Calculated properties

* BaNi3Zn2 (No. 191): HSE12s average volume per atom 16 Å³/atom